Simulation summary

Calculations on As2BiV (space group R3m) with RPA@r²SCAN (remark: doubtful: it includes the strain energy of another functional's geometry) yield a formation enthalpy of -0.01 eV atom⁻¹. Calculations on Ga2Hf5O2Zr (space group Amm2) with DFT (LDA) (remark: doubtful: it includes the strain energy of another functional's geometry) yield a formation enthalpy of -1.50 eV atom⁻¹. With DFT (PBEsol), we obtain for In4Ni2Pt (space group R-3m) a formation enthalpy of -0.18 eV atom⁻¹. With DFT (LDA), we obtain for La2MnP4Pd3 (space group P-4m2) (remark: not the ground state; doubtful: it includes the strain energy of another functional's geometry) a formation enthalpy of -0.98 eV atom⁻¹.